{"formula": "Ga4YTb", "sg": "P6/mmm", "case": "point defect Y_Tb^{0}, supercell of 24 atoms", "xc": "DFT-r2SCAN", "remark": "doubtful", "N(E) within ~0.4 eV of EF [states/eV per atom]": 0.650, "spin polarization ratio near the Fermi energy [%]": -42.36}
{"formula": "lautite (CuAsS)", "case": "point defect Ni_Cu, 1 of 8 replaced", "xc": "DFT-PBE", "N(E) within ~0.4 eV of EF [states/eV per atom]": 0.190}
{"formula": "Y3Si2I", "sg": "P-3m1", "case": "point defect H_i^{0}, supercell of 24 atoms", "xc": "DFT-PBE", "N(E) within ~0.4 eV of EF [states/eV per atom]": 0.291}
{"formula": "Hf4C3N", "sg": "Pm-3m", "case": "point defect Y_Hf (next to 4 C and 2 N), Y doping level: 6.25%", "xc": "DFT-PBEsol", "N(E) within ~0.4 eV of EF [states/eV per atom]": 0.186}